Simulation summary

With TASK, we obtain for a Si dangling bond (backed by two C and one N) with P in place of the Si near the interface of nitrided SiO2 on 4H-SiC(11-20) (0.7 Å into the 4H-SiC from interface 2) (remark: one site in one model; one charge is only metastable; the same calculation in HSE06 missed its lab check) a +2/+1 CTL referenced to the 4H-SiC VBM of -0.54 eV, a 0/-1 CTL referenced to the 4H-SiC VBM of 3.65 eV, a 0/-2 CTL referenced to the 4H-SiC VBM of 3.51 eV and a -1/-2 CTL referenced to the 4H-SiC VBM of 3.36 eV.